First-principles data

DFT-r2SCAN run on O_i in a-InGaZnO4, charge -2, as an oxide ion, with O bonded to Zn at 1.90 Å, Ga at 1.91 Å, Ga at 1.97 Å (remark: a learned potential made the glass) finished: highest harmonic wavenumber of the defect with the host atoms frozen = 608 cm⁻¹, Bader charge on that O atom = -1.31 e
DFT-r2SCAN run on a-In-Ga-Zn-O (In:Ga:Zn = 1:3:6) containing an F_i defect, charge -1, as a fluoride ion, with F bonded to Ga at 1.99 Å, Zn at 2.00 Å (remark: a learned potential made the glass) finished: highest harmonic wavenumber of the defect with the host atoms frozen = 396 cm⁻¹, Bader charge on that F atom = -0.80 e